Cm2SiI2 (space group #164)
functional: r2SCAN+rVV10
occupied I 5p band center relative to the Fermi level: -3.44 eV

La6PtS3Se2 (space group #12)
functional: r2SCAN+rVV10
occupied Se 4p band center relative to the Fermi level: -4.24 eV
per-atom electron population of the occupied S(3p) states: 4.5
occupied S 3p band center relative to the Fermi level: -4.57 eV

S2SeSn3 (space group #71)
functional: r2SCAN+rVV10
occupied S 3p band center relative to the Fermi level: -3.96 eV

Cl6CoTl3 (space group #36)
functional: r2SCAN+U+rVV10
occupied Cl 3p band center relative to the Fermi level: -2.32 eV

RbNaPa2S5 (space group I4/mcm)
functional: r2SCAN+rVV10
occupied S 3p band center relative to the Fermi level: -3.82 eV

Na3Sr2YbBi3 (space group Amm2)
functional: r2SCAN+rVV10
occupied Bi 6p band center relative to the Fermi level: -2.45 eV

Bi2CuMnSe5 (space group #36)
functional: r2SCAN+rVV10
occupied Mn 3d band center relative to the Fermi level: -3.26 eV
per-atom electron population of the occupied Se(4p) states: 4.6
occupied Se 4p band center relative to the Fermi level: -2.95 eV

K4Ce3MnSe8 (space group R-3m)
functional: r2SCAN+rVV10
occupied Mn 3d band center relative to the Fermi level: -3.14 eV
per-atom electron population of the occupied Se(4p) states: 4.8
occupied Se 4p band center relative to the Fermi level: -2.20 eV

CGe3La5 (space group #193)
functional: r2SCAN meta-GGA
occupied Ge 4p band center relative to the Fermi level: -1.24 eV
per-atom electron population of the occupied C(2p) states: 3.2
occupied C 2p band center relative to the Fermi level: -1.30 eV

Rb3Se8SnU3 (space group #166)
functional: r2SCAN+rVV10
occupied Sn 5s band center relative to the Fermi level: -5.55 eV
per-atom electron population of the occupied Sn(5p) states: 1.7
per-atom electron population of the occupied Se(4p) states: 4.6
occupied Se 4p band center relative to the Fermi level: -2.93 eV

Nb2PtS4Se2 (space group #12)
functional: r2SCAN+rVV10
occupied S 3p band center relative to the Fermi level: -3.54 eV

BiGa4Sb2Te (space group #121)
functional: r2SCAN+rVV10
occupied Te 5s band center relative to the Fermi level: -12.96 eV
per-atom electron population of the occupied Te(5p) states: 4.1
occupied Te 5p band center relative to the Fermi level: -4.56 eV

PS2TeY4 (space group #10)
functional: r2SCAN meta-GGA
occupied Te 5p band center relative to the Fermi level: -4.33 eV
per-atom electron population of the occupied S(3p) states: 4.7
occupied S 3p band center relative to the Fermi level: -5.28 eV

Ag2InSe3 (space group #9)
functional: r2SCAN+rVV10
occupied Se 4p band center relative to the Fermi level: -2.68 eV

La4PS3 (space group #221)
functional: r2SCAN+rVV10
occupied S 3p band center relative to the Fermi level: -4.56 eV

As2LaRu (space group #139)
functional: r2SCAN meta-GGA
occupied As 4s band center relative to the Fermi level: -11.18 eV
per-atom electron population of the occupied As(4p) states: 3.4
occupied As 4p band center relative to the Fermi level: -3.44 eV

AuC2Sc4Si (space group #187)
functional: r2SCAN meta-GGA
occupied C 2p band center relative to the Fermi level: -2.23 eV

Sn6As2TeSe3 (space group C2/m)
functional: r2SCAN+rVV10
occupied As 4p band center relative to the Fermi level: -3.03 eV
per-atom electron population of the occupied Te(5s) states: 1.7
occupied Te 5s band center relative to the Fermi level: -11.59 eV
per-atom electron population of the occupied Te(5p) states: 4.3
occupied Te 5p band center relative to the Fermi level: -3.21 eV
per-atom electron population of the occupied Se(4p) states: 4.4

As2Co2Y (space group #139)
functional: r2SCAN meta-GGA
occupied As 4p band center relative to the Fermi level: -4.96 eV

Na2PuSe4Ti (space group #10)
functional: r2SCAN meta-GGA
occupied Se 4p band center relative to the Fermi level: -3.11 eV

P2YbZn2 (space group #164)
functional: r2SCAN meta-GGA
occupied P 3p band center relative to the Fermi level: -4.00 eV

As4SeY5 (space group #71)
functional: r2SCAN meta-GGA
occupied Se 4p band center relative to the Fermi level: -4.72 eV

PoSe5Sn6 (space group #12)
functional: r2SCAN+rVV10
occupied Se 4p band center relative to the Fermi level: -3.60 eV

PS2SbY4 (space group #10)
functional: r2SCAN meta-GGA
occupied P 3p band center relative to the Fermi level: -3.30 eV
per-atom electron population of the occupied S(3p) states: 4.7
occupied S 3p band center relative to the Fermi level: -5.16 eV